{"compound": "sulvanite-type Cu3TaSe4", "system": "under uniaxial strain of +0.8% in the [111] direction", "method": "LDA+U", "mean electron effective mass [electron masses]": 0.98}